Computed values

| Crystal | Symmetry | Theory | Bulk modulus [GPa] | measured |
|---|---|---|---|---|
| rock-salt CaS | Fm-3m | DFT (r2SCAN) | 61 | bulk modulus = 64 GPa |
| NaSiO(OH)₃ | P3̄1c, #163 | r²SCAN+rVV10 | 47 | - |
| SrCuF4 | Pnma | r²SCAN+rVV10 | 58 | - |
| PbCdAl₂Hf₉N₆ | P3m1, #156 | DFT (PBEsol) | 160 | - |
| LaReBeB₃ | Cmmm, #65 | DFT (r2SCAN) | 178 | - |
| PrPt | Pnma | DFT (r2SCAN) | 98 | - |
| Ta₄HgSe | Pmma, #51 | r²SCAN+rVV10 | 131 | - |
| Zr₆Pd₁₆Al₇ | Fm3̄m, #225 | DFT (r2SCAN) | 164 | - |
| SbS₂ | C2/m, #12 | r²SCAN+rVV10 | 32 | - |
| Zr4TiC5 | R-3m | DFT (r2SCAN) | 234 | - |
| Al₂₃O₇ | P3m1, #156 | r²SCAN+rVV10 | 118 | - |
| Sc₁₅Zr₂₁B₄C₃₆ | P4/mmm, #123 | DFT (r2SCAN) | 186 | - |